DFT results

PBEsol predicts that Pt10RhIr [I4/mmm, No. 139] (biaxial ε∥ = -1.5%, (001) plane) has a volume of 14.6 Å³/atom. PET-OMat-S (machine-learned potential) predicts that Nb2HfN [P4/nmm, No. 129] has a shear modulus (Hill average) of 47.52 GPa, a Young's modulus (Hill average) of 131.7 GPa, an elastic constant C11 of 284.2 GPa, an elastic constant C12 of 134.8 GPa, an elastic constant C13 of 150.6 GPa and an elastic constant C33 of 290.5 GPa.